We ran HSE06 without spin-orbit coupling, at 300 K on InCd7P16 (P1, triclinic) (carriers: holes) and found that its density-of-states mass of the holes in HSE06 without spin-orbit coupling is 1.06 mₑ.
When Be3TeSe2 (Cmc21, orthorhombic) (carriers: holes) is calculated with HSE06 without spin-orbit coupling, at 300 K, the density-of-states mass of the holes in HSE06 without spin-orbit coupling is 0.82 mₑ.